Simulation summary

Mo2BP [Amm2] | DFT (r2SCAN) | K$_{0}$: 264 GPa